cyclo[C(CHCH3)CHCHCHCH] adsorbed on Rh(100) by rev-vdW-DF2 => shortest C-Rh distance (adsorbate C, surface Rh) 2.12 Å, longest C-C bond length in the adsorbate 1.50 Å